Q: What does mBEEF give for the (101) surface of tetragonal Ru4WTi5 [P4/mmm, No. 123] (d_slab = 9.0 Å)?
A: The density of states within about 0.2 eV of the Fermi level is 0.592 states/eV per atom.

Q: What does r2SCAN+SOC give for rhombohedral InAuPd [R-3m, No. 166]?
A: The density of states within about 0.2 eV of the Fermi level is 0.395 states/eV per atom.

Q: What does DFT-r2SCAN give for the (010) surface of monoclinic Ga2Pd6Sc [C2/m, No. 12] (d_slab = 4.5 Å)?
A: The density of states within about 0.2 eV of the Fermi level is 0.304 states/eV per atom.

Task: estimate the DFT-HSE06 result for the (100) surface of Au2In [Cmc21] (4.4 Å film) (remark: doubtful: the cells may differ in a second way, such as a distortion that only some of them made, so their differences needn't come from the stated change).
Answer: density of states within about 0.2 eV of the Fermi level 0.287 states/eV per atom

Task: estimate the DFT (LDA) result for the (010) surface of RuIrCo4 [Amm2] (3.9 Å film).
Answer: density of states within about 0.2 eV of the Fermi level 1.482 states/eV per atom, spin polarisation near the Fermi level -31.00 % and largest spin moment on one atom 1.756 μB

Task: estimate the DFT-HSE06 result for Nb2Cu [I4/mcm].
Answer: density of states within about 0.2 eV of the Fermi level 0.631 states/eV per atom

Task: estimate the DFT-PBEsol result for the (10-10) surface of hexagonal Ga2Ti6As [P-62m, No. 189] (d_slab = 18.1 Å).
Answer: density of states within about 0.2 eV of the Fermi level 1.024 states/eV per atom

Q: What does DFT-HSE06 give for the (111) surface of cubic Rh6Mg2C [Fm-3m, No. 225] (d_slab = 18.1 Å)?
A: The density of states within about 0.2 eV of the Fermi level is 0.539 states/eV per atom.

Task: estimate the optB86b-vdW result for the (101) surface of tetragonal ZnRh5 [P4/mmm, No. 123] (d_slab = 13.1 Å).
Answer: density of states within about 0.2 eV of the Fermi level 1.444 states/eV per atom

Task: estimate the vdW-DF3-opt2 result for rhombohedral Al2IrLa [R3m, No. 160].
Answer: density of states within about 0.2 eV of the Fermi level 0.700 states/eV per atom and mean Fermi velocity 3.816 10⁵ m/s

Task: estimate the DFT-r2SCAN result for cubic RuMnCrSb [F-43m, No. 216].
Answer: density of states within about 0.2 eV of the Fermi level 0.588 states/eV per atom, mean Fermi velocity 2.855 10⁵ m/s, spin polarisation near the Fermi level 0.86 % and largest spin moment on one atom 3.780 μB

Q: What does SOGGA give for tetragonal NpAsS [P4/nmm, No. 129]?
A: The density of states within about 0.2 eV of the Fermi level is 1.780 states/eV per atom, the spin polarisation near the Fermi level is 84.54 % and the largest spin moment on one atom is 3.533 μB.